First-principles data

Cl substituting for O in NiAl2O4 (space group I41/amd) (1 in 16) was studied in MGGAC, where its electronic density of states near the Fermi level (within about 0.4 eV) equals 0.157 states/eV per atom, its electron spin polarization in an energy window around EF equals -100 %, its net spin magnetisation per cell equals 7 Bohr magnetons and its highest spin magnetic moment among all atomic sites equals 1.758 Bohr magnetons.
Substitutional Ag on the Pt site (Ag_Pt) (site 3 of 3) in monoclinic Pt3IrSi4 (space group Pm, No. 6) (16.7% Ag) was studied in MS-B86bl, where its electronic density of states near the Fermi level (within about 0.4 eV) equals 0.235 states/eV per atom.
Within r2SCAN, substitutional Fe on the Bi site (Fe_Bi) in trigonal Bi2Y3S (space group P-3m1, No. 164) (1 in 8) is found to have an electronic density of states near the Fermi level (within about 0.4 eV) of 0.391 states/eV per atom.
Within HSE06, a neutral Mo vacancy in TaW5Mo2 (space group I4/mmm) (32-atom cell) is found to have an electronic density of states near the Fermi level (within about 0.4 eV) of 0.401 states/eV per atom.
Within HSE06, Ta2Mo4BC3 (space group Amm2) is found to have an electronic density of states near the Fermi level (within about 0.4 eV) of 0.425 states/eV per atom.
trigonal Co2Rh2Ru (space group P3m1, No. 156) was studied in optB88-vdW, where its electronic density of states near the Fermi level (within about 0.4 eV) equals 1.335 states/eV per atom, its electron spin polarization in an energy window around EF equals -8.73 % and its highest spin magnetic moment among all atomic sites equals 1.692 Bohr magnetons.
Within GAM, neutral C in an interstitial position (C_i) in rhombohedral AgBa6N (space group R-3, No. 148) (32-atom cell) is found to have an electronic density of states near the Fermi level (within about 0.4 eV) of 1.137 states/eV per atom.
Within r2SCAN, substitutional Ni on the Cu site (Ni_Cu) in L12 Cu3Au (1 in 24) is found to have an electronic density of states near the Fermi level (within about 0.4 eV) of 0.305 states/eV per atom.
orthorhombic CuPd2Hf (space group Pmmn, No. 59) was studied in HSEsol, where its electronic density of states near the Fermi level (within about 0.4 eV) equals 0.316 states/eV per atom.
trigonal Mo2TiSe6 (space group P3m1, No. 156) was studied in mBEEF, where its electronic density of states near the Fermi level (within about 0.4 eV) equals 0.185 states/eV per atom.
Ga substituting for Ge in LaTaGe (space group P4/nmm) (1 in 8) was studied in HSE06, where its electronic density of states near the Fermi level (within about 0.4 eV) equals 0.589 states/eV per atom.
Within PBEsol, orthorhombic Rh2Co3Ru3 (space group Pmm2, No. 25) is found to have an electronic density of states near the Fermi level (within about 0.4 eV) of 1.271 states/eV per atom, an electron spin polarization in an energy window around EF of 1.66 %, a highest spin magnetic moment among all atomic sites of 1.294 Bohr magnetons and an enthalpy of mixing ΔH_mix from the Pmm2 end members Ru3Rh5 and Ru3Co5 of 10.82 meV per atom.